DFT results

r²SCAN+rVV10 gives a tin tetrachloride(232̄) slab (#14) a surface energy of 0.1 J/m2.

r2SCAN gives a Pd₆La₄O₁₉(211) slab (#197) a surface energy of 1.3 J/m2.

r2SCAN predicts that the (001) surface of TiV4MnRu2 (P4/mmm) has a surface energy of 3.0 J/m2.

r2SCAN predicts that a PtLa₂C(110) slab (#63) has a surface energy of 0.8 J/m2.

r2SCAN gives an orthorhombic lead hafnate(120) slab (#55) a surface energy of 0.9 J/m2.

r2SCAN gives a Ga₂CuLiO₄(010) slab (#7) a surface energy of 1.1 J/m2.

r2SCAN gives a WNb₂C₃(101̄0) slab (#189) a surface energy of 2.7 J/m2.

r2SCAN gives the (110) surface of MgGaAlSnN4 (P-421c) (remark: may be polar) a surface energy of 2.0 J/m2.